First-principles data

Calculations on intermetallic Mn$_7$Sn [#139] with r²SCAN (remark: not the ground state; doubtful) yield a bulk modulus of 66 GPa. Calculations on ordered Cd$_{0.125}$Zn$_{0.875}$S$_{0.625}$Se$_{0.375}$ [#156] with SevenNet-0 (machine-learned potential) yield a bulk modulus of 63 GPa. Calculations on full-Heusler MnRh$_2$Si with SevenNet-0 (machine-learned potential) yield a bulk modulus of 225 GPa. Calculations on B27-titanium monoboride with HSE06 yield a bulk modulus of 229 GPa. Calculations on Ag$_2$GeHgSe$_3$Te [#8] with PET-OMat-S (machine-learned potential) yield a bulk modulus of 41 GPa. Calculations on intermetallic Mg$_4$Zr$_4$CuPd$_7$ [#8] with SevenNet-0 (machine-learned potential) yield a bulk modulus of 116 GPa. Calculations on the strontium palladium hydride Sr$_2$PdH$_4$ [#139] (at the lattice parameters of Ca$_2$PdH$_4$) with GGA-PBEsol yield a bulk modulus of 86 GPa. With PET-MAD-S 1.6 (machine-learned potential), we obtain for Mg5HgSSe5 [R3] a bulk modulus of 48 GPa.